Simulation summary

When MgBe3C8 (space group Immm) is calculated with LDA (remark: doubtful), the hole mass (harmonic mean over directions) is 0.936 m_e. We ran r2SCAN+D3(BJ) on Be5CdS5Se (space group P3m1, No. 156) and found that its hole mass (harmonic mean over directions) is 0.691 m_e. When CuKLi2O2 (space group I4/mmm, No. 139) is calculated with SOGGA (remark: doubtful), the hole mass (harmonic mean over directions) is 2.206 m_e. When BCuHgTe4Zn (space group I-4, No. 82) is calculated with PBEsol, the hole mass (harmonic mean over directions) is 0.126 m_e. We ran r2SCAN+D3(BJ) on Al2GaTe3 (space group C2/m, No. 12) and found that its hole mass (harmonic mean over directions) is 0.454 m_e. We ran PBEsol on NaLaSe2 (space group R-3m) and found that its hole mass (harmonic mean over directions) is 1.135 m_e. When MgSSeTeZn2 (space group C2, No. 5) is calculated with r2SCAN, the hole mass (harmonic mean over directions) is 0.409 m_e, the highest zone-centre vibration of the computed cell is 334.6 cm⁻¹ and the energy of mixing from MgZn2SSe2 and MgZn2STe2 in the Imm2 structure is 8.425 meV/atom. We ran PBEsol on CaInO2I (space group C2/m) and found that its hole mass (harmonic mean over directions) is 0.916 m_e, its shear modulus (Hill average) is 20.92 GPa, its Young's modulus (Hill average) is 55.78 GPa, its Poisson's ratio (Hill average) is 0.333 and its longitudinal speed of sound in a polycrystal is 4.025 km/s.